Calculated properties

Q: What does r²SCAN+rVV10 give for the reaction RuCp2 → C10H9Ru* + H* (by C-H scission; RuCp2 = bis(cyclopentadienyl)ruthenium) on bare Ru(0001) slab (1.01 nm² surface unit cell)?
A: The Bader charge of the reacting Ru atom at the transition state is 0.09 e, the Bader charge of the reacting C atom at the transition state is -0.27 e and the Bader charge of the reacting H atom at the transition state is -0.04 e.